DFT results

compound & system & method & remark & result \\
\hline
shorted PbTiO$_3$-based FeCAP (P4mm phase, (001) orientation) with Pt(001) electrodes & 17 cation planes thick, ending in TiO2, fcc Pt strained to fit the film, abrupt single-domain model, with Nb in place of all the outermost cations at its top interface, polarized away from the top interface, planes counted from the interface that the polarization points away from & r2SCAN+rVV10 & not checked against measurements & out-of-plane polar cation-anion offset in cation plane 13 0.35 Å; out-of-plane polar cation-anion offset in cation plane 14 0.49 Å; out-of-plane polar cation-anion offset in cation plane 15 0.35 Å; out-of-plane polar cation-anion offset in cation plane 16 0.45 Å; out-of-plane polar cation-anion offset in cation plane 17 0.44 Å \\
shorted BaTiO$_3$-based FeCAP (P4mm phase, (001) orientation) with Ag(001) electrodes & 17 cation planes thick, ending in TiO2, fcc Ag strained to fit the film, abrupt single-domain model, planes counted from the interface that the polarization points away from & r2SCAN+rVV10 & not checked against measurements & out-of-plane polar cation-anion offset in cation plane 13 -0.01 Å; out-of-plane polar cation-anion offset in cation plane 14 -0.03 Å; out-of-plane polar cation-anion offset in cation plane 15 -0.09 Å; out-of-plane polar cation-anion offset in cation plane 16 -0.03 Å; out-of-plane polar cation-anion offset in cation plane 17 -0.14 Å \\
a shorted capacitor of tetragonal (P4mm) KNbO3 (001) between Co-ended CoAl(001) electrodes & 17 cation planes thick, ending in KO, CsCl-type CoAl strained to fit the film, abrupt single-domain model, planes counted from the interface that the polarization points away from & r2SCAN+rVV10 & not checked against measurements & out-of-plane polar cation-anion offset in cation plane 13 0.06 Å; out-of-plane polar cation-anion offset in cation plane 14 0.11 Å; out-of-plane polar cation-anion offset in cation plane 15 0.04 Å; out-of-plane polar cation-anion offset in cation plane 16 0.13 Å; out-of-plane polar cation-anion offset in cation plane 17 -0.21 Å \\
a shorted capacitor of tetragonal (P4mm) KNbO3 (001) between Ag(001) electrodes & 17 cation planes thick, ending in KO, fcc Ag strained to fit the film, abrupt single-domain model, planes counted from the interface that the polarization points away from & r2SCAN+rVV10 & not checked against measurements & out-of-plane polar cation-anion offset in cation plane 13 0.04 Å; out-of-plane polar cation-anion offset in cation plane 14 0.09 Å; out-of-plane polar cation-anion offset in cation plane 15 0.03 Å; out-of-plane polar cation-anion offset in cation plane 16 0.10 Å; out-of-plane polar cation-anion offset in cation plane 17 -0.12 Å \\
IrAl(001)/BaTiO$_3$(001)/IrAl(001) capacitor (P4mm film, Ir-terminated electrodes) under short-circuit boundary conditions & 16 cation planes thick, ending in TiO2 below and BaO above, CsCl-type IrAl strained to fit the film, abrupt single-domain model, polarized toward the top interface, planes counted from the interface that the polarization points away from & r2SCAN+rVV10 & not checked against measurements; the electrode is strained by up to 6.2% & out-of-plane polar cation-anion offset in cation plane 13 0.15 Å; out-of-plane polar cation-anion offset in cation plane 14 0.15 Å; out-of-plane polar cation-anion offset in cation plane 15 0.15 Å; out-of-plane polar cation-anion offset in cation plane 16 0.17 Å \\
tetragonal (P4mm) BaTiO$_3$(001) sandwiched between RuO$_2$-terminated SrRuO$_3$(001) electrodes under short-circuit conditions & single-domain BaO-terminated slab at -3% biaxial misfit strain, 17 cation layers thick, cubic perovskite SrRuO$_3$ constrained to the slab's in-plane lattice, abrupt contacts, polarization directed away from the contact where layer numbering starts & r2SCAN+rVV10 & not checked against measurements & out-of-plane polar cation-anion offset in cation plane 13 0.18 Å; out-of-plane polar cation-anion offset in cation plane 14 0.19 Å; out-of-plane polar cation-anion offset in cation plane 15 0.17 Å; out-of-plane polar cation-anion offset in cation plane 16 0.18 Å; out-of-plane polar cation-anion offset in cation plane 17 0.18 Å \\
RuAl(001)/KNbO$_3$(001)/RuAl(001) capacitor (P4mm film, Ru-terminated electrodes) under short-circuit boundary conditions & monodomain ferroelectric of 17 cation planes with NbO$_2$ terminations, CsCl-type RuAl epitaxially strained to it, atomically sharp interfaces, planes counted from the interface with negative bound polarization charge & r2SCAN+rVV10 & not checked against measurements; the electrode is strained by up to 5.8% & out-of-plane polar cation-anion offset in cation plane 13 0.11 Å; out-of-plane polar cation-anion offset in cation plane 14 0.06 Å; out-of-plane polar cation-anion offset in cation plane 15 0.10 Å; out-of-plane polar cation-anion offset in cation plane 16 0.04 Å; out-of-plane polar cation-anion offset in cation plane 17 0.13 Å \\
RhAl(001)/KNbO$_3$(001)/RhAl(001) capacitor (P4mm film, Rh-terminated electrodes) under short-circuit boundary conditions & monodomain ferroelectric of 17 cation planes with KO terminations, CsCl-type RhAl epitaxially strained to it, atomically sharp interfaces, planes counted from the interface with negative bound polarization charge & r2SCAN+rVV10 & not checked against measurements; the electrode is strained by up to 5.6% & out-of-plane polar cation-anion offset in cation plane 13 0.06 Å; out-of-plane polar cation-anion offset in cation plane 14 0.11 Å; out-of-plane polar cation-anion offset in cation plane 15 0.04 Å; out-of-plane polar cation-anion offset in cation plane 16 0.13 Å; out-of-plane polar cation-anion offset in cation plane 17 -0.23 Å \\
tetragonal (P4mm) PbTiO$_3$(001) sandwiched between SrO-terminated SrRuO$_3$(001) electrodes under short-circuit conditions & single-domain TiO$_2$-terminated slab at -1% biaxial misfit strain, 17 cation layers thick, cubic perovskite SrRuO$_3$ constrained to the slab's in-plane lattice, abrupt contacts, polarization directed away from the contact where layer numbering starts & r2SCAN+rVV10 & not checked against measurements & out-of-plane polar cation-anion offset in cation plane 13 0.21 Å; out-of-plane polar cation-anion offset in cation plane 14 0.23 Å; out-of-plane polar cation-anion offset in cation plane 15 0.21 Å; out-of-plane polar cation-anion offset in cation plane 16 0.24 Å; out-of-plane polar cation-anion offset in cation plane 17 0.17 Å \\
tetragonal (P4mm) KNbO$_3$(001) sandwiched between IrO$_2$-terminated SrIrO$_3$(001) electrodes under short-circuit conditions & 17 cation planes thick, ending in KO, cubic perovskite SrIrO3 strained to fit the film, abrupt single-domain model, planes counted from the interface that the polarization points away from & r2SCAN+rVV10 & not checked against measurements & out-of-plane polar cation-anion offset in cation plane 13 0.04 Å; out-of-plane polar cation-anion offset in cation plane 14 0.08 Å; out-of-plane polar cation-anion offset in cation plane 15 0.05 Å; out-of-plane polar cation-anion offset in cation plane 16 0.07 Å; out-of-plane polar cation-anion offset in cation plane 17 0.12 Å \\
a shorted capacitor of tetragonal (P4mm) PbTiO3 (001) between Pd(001) electrodes & 17 cation planes thick, ending in PbO, fcc Pd strained to fit the film, abrupt single-domain model, planes counted from the interface that the polarization points away from & r2SCAN+rVV10 & not checked against measurements & out-of-plane polar cation-anion offset in cation plane 13 0.40 Å; out-of-plane polar cation-anion offset in cation plane 14 0.30 Å; out-of-plane polar cation-anion offset in cation plane 15 0.40 Å; out-of-plane polar cation-anion offset in cation plane 16 0.31 Å; out-of-plane polar cation-anion offset in cation plane 17 0.40 Å \\
NiAl(001)/BaTiO$_3$(001)/NiAl(001) capacitor (P4mm film, Ni-terminated electrodes) under short-circuit boundary conditions & monodomain ferroelectric of 17 cation planes with BaO terminations, CsCl-type NiAl epitaxially strained to it, atomically sharp interfaces, planes counted from the interface with negative bound polarization charge & r2SCAN+rVV10 & not checked against measurements & out-of-plane polar cation-anion offset in cation plane 13 0.11 Å; out-of-plane polar cation-anion offset in cation plane 14 0.13 Å; out-of-plane polar cation-anion offset in cation plane 15 0.12 Å; out-of-plane polar cation-anion offset in cation plane 16 0.13 Å; out-of-plane polar cation-anion offset in cation plane 17 0.11 Å \\
a shorted capacitor of tetragonal (P4mm) BaTiO3 (001) between Rh(001) electrodes & 16 cation planes thick, ending in TiO2 below and BaO above, fcc Rh strained to fit the film, abrupt single-domain model, polarized toward the top interface, planes counted from the interface that the polarization points away from & r2SCAN+rVV10 & not checked against measurements & out-of-plane polar cation-anion offset in cation plane 13 0.15 Å; out-of-plane polar cation-anion offset in cation plane 14 0.15 Å; out-of-plane polar cation-anion offset in cation plane 15 0.14 Å; out-of-plane polar cation-anion offset in cation plane 16 0.16 Å \\
RhAl(001)/BaTiO$_3$(001)/RhAl(001) capacitor (P4mm film, Rh-terminated electrodes) under short-circuit boundary conditions & 16 cation planes thick, ending in TiO2 below and BaO above, CsCl-type RhAl strained to fit the film, abrupt single-domain model, polarized toward the top interface, planes counted from the interface that the polarization points away from & r2SCAN+rVV10 & not checked against measurements; the electrode is strained by up to 5.7% & out-of-plane polar cation-anion offset in cation plane 13 0.14 Å; out-of-plane polar cation-anion offset in cation plane 14 0.14 Å; out-of-plane polar cation-anion offset in cation plane 15 0.14 Å; out-of-plane polar cation-anion offset in cation plane 16 0.14 Å \\
shorted BaTiO$_3$-based FeCAP (P4mm phase, (001) orientation) with Pt(001) electrodes & 21 cation planes thick, ending in TiO2, fcc Pt strained to fit the film, abrupt single-domain model, planes counted from the interface that the polarization points away from & r2SCAN+rVV10 & not checked against measurements & out-of-plane polar cation-anion offset in cation plane 13 0.12 Å; out-of-plane polar cation-anion offset in cation plane 14 0.10 Å; out-of-plane polar cation-anion offset in cation plane 15 0.11 Å; out-of-plane polar cation-anion offset in cation plane 16 0.10 Å; out-of-plane polar cation-anion offset in cation plane 17 0.11 Å; out-of-plane polar cation-anion offset in cation plane 18 0.09 Å \\
a shorted capacitor of tetragonal (P4mm) PbTiO3 (001) between Ag(001) electrodes & 17 cation planes thick, ending in PbO, fcc Ag strained to fit the film, abrupt single-domain model, planes counted from the interface that the polarization points away from & r2SCAN+rVV10 & not checked against measurements; the electrode is strained by up to 5.0% & out-of-plane polar cation-anion offset in cation plane 13 0.28 Å; out-of-plane polar cation-anion offset in cation plane 14 0.23 Å; out-of-plane polar cation-anion offset in cation plane 15 0.28 Å; out-of-plane polar cation-anion offset in cation plane 16 0.23 Å; out-of-plane polar cation-anion offset in cation plane 17 0.27 Å \\